First-principles data

r2SCAN meta-GGA run on hexagonal LaNi6Si4 (P-6m2) finished: mean atomic volume = 13.0 Å^3/atom
r2SCAN+rVV10 run on monoclinic Zn2Te3O8 (C2/c) finished: shear elastic modulus = 24 GPa, Young's modulus (Y) = 64 GPa
HSE06 hybrid DFT run on Ti3Sn7O20 (Cmmm) finished: computed smallest direct band-gap energy E_g,dir = 3.23 eV
r2SCAN meta-GGA run on orthorhombic TbTi4N6 (Cmcm) (remark: 4f moments left out) finished: magnetic moment per atom = 0.00 Bohr magnetons per atom
DD-r2SCANH with spin-orbit coupling run on defect chalcopyrite cadmium gallium telluride (I-4) finished: computed energy gap = 1.69 eV
r2SCAN+rVV10 run on famatinite-type Cu3AsSe4(110) surface finished: surface energy per unit area = 0.46 J/m2
r2SCAN meta-GGA run on trigonal Mn6Co5Ga(0001) surface (P3m1) finished: surface energy per unit area = 2.31 J/m2
r2SCAN meta-GGA run on monoclinic InV3O9 (C2/c) finished: bulk modulus = 33 GPa
r2SCAN meta-GGA run on tetragonal AgBSe2 (I-42d) finished: formation energy per atom = -0.13 eV/atom
r2SCAN, against HSE06's band edges run on rhombohedral HgGa4P4Se (R3m), point defect Cr(Ga) finished: donor energy level below the bottom of the conduction band = 1.45 eV, acceptor transition level relative to the valence band maximum = 0.82 eV, deepest defect level measured from the nearest band edge = 0.81 eV
G₀W₀@r2SCAN (with r2SCAN's spin-orbit coupling added) run on trigonal SrZn4Te5 (P3m1) finished: computed minimum direct band gap (G0W0+SOC) = 1.74 eV, computed direct QP gap minus fundamental QP gap (G_0W_0, SOC included) = 0.00 eV
HSE06 hybrid DFT run on Cu2CdSiSe2S2 (C2) finished: computed smallest direct band-gap energy E_g,dir = 1.88 eV
r2SCAN meta-GGA run on trigonal BaVTeO6 (P-31c) finished: mean atomic volume = 14.9 Å^3/atom
r2SCAN+rVV10 run on monoclinic In36OsTe17Se18 (Cm) finished: bulk modulus = 28 GPa
r2SCAN meta-GGA run on rhombohedral Zr2SbAs (R3m) finished: mean atomic volume = 22.4 Å^3/atom
the study of adsorption in BEEF-vdW (on RPBE's structures) run on D022 TaGa3(112) surface finished: standard deviation of the oxygen adsorption energy over the BEEF-vdW ensemble = 0.23 eV
r2SCAN meta-GGA run on CuAlTeS (Cc) finished: computed smallest direct band-gap energy E_g,dir = 1.82 eV
r2SCAN+rVV10 run on monoclinic RbHoP2O7 (P21/c) (remark: 4f levels left out) finished: computed energy gap = 5.75 eV
r2SCAN+U run on ZnMn11O16 (C222) (remark: the magnetic order is undecided) finished: maximum local magnetic moment = 4.04 μB, spontaneous magnetization = 0.19 T, energy advantage of parallel spin alignment over the best alternative arrangement = -44 meV per magnetic atom
r2SCAN meta-GGA run on Ni3In (P63/mmc), (0001) surface finished: ΔE_ads of undissociated H2S at the r²SCAN level = -0.85 eV
r2SCAN meta-GGA run on Co(ClO4)2 (R-3) finished: D_calc = 2.90 g cm⁻³, energy relative to competing phases = 202 meV/atom, cohesive energy = 2.87 eV/atom; vs measured: Co(ClO4)2 (R-3m): density = 2.95 g/cm³
BEEF-vdW, on RPBE's structures run on monoclinic FeCo3B4(012) surface (Pm) finished: BEEF-vdW hydrogen adsorption energy E_ads = -0.29 eV, adsorption energy ΔE_ads of CO calculated with the BEEF-vdW functional = -1.48 eV, difference in adsorption energies (H minus CO) at the BEEF-vdW level = 1.20 eV
r2SCAN meta-GGA run on orthorhombic BaAu2Ga2(102) surface (Pnma) finished: surface energy per unit area = 0.74 J/m2
r2SCAN meta-GGA run on triclinic Ag8Zn3CoSc4F28 (P-1) finished: formation energy per atom = -2.65 eV/atom
r2SCAN+rVV10 run on cubic Mg24Zn7TiTe32 (P-43m) finished: bulk modulus = 41 GPa
r2SCAN+rVV10 run on trigonal Cu2CdS2 (P-3m1) finished: formation energy per atom = -0.38 eV/atom
B3LYP, of the electrons alone, at long wavelengths run on Ba7MgTa16O48 (Cm) finished: refraction index = 1.868, optical birefringence = 0.241
r2SCAN meta-GGA run on tetragonal Mg3ZnTe4 (I-42m) finished: shear elastic modulus = 16 GPa, Young's modulus (Y) = 41 GPa
RPA, on RPBE's structures run on tetragonal Ti2Pd9Tl(001) surface (P4/mmm) finished: RPA adsorption energy of H = -0.53 eV
r2SCAN meta-GGA run on monoclinic Er3PdGe3 (C2/m), no spin (remark: 4f levels left out) finished: computed energy gap = 0.00 eV
r2SCAN meta-GGA run on trigonal Sr2LaFe3O9 (P-3m1) finished: bulk modulus = 177 GPa
r2SCAN meta-GGA run on RbGdMo2O8 (Pbcn) finished: formation energy per atom = -2.62 eV/atom